Calculated properties

## antiperovskite InLu3N
PET-OMAD-S (machine-learned potential) results
longitudinal speed of sound in a polycrystal: 4.093 km/s
transverse speed of sound in a polycrystal: 2.434 km/s
elastic Debye temperature: 296.1 K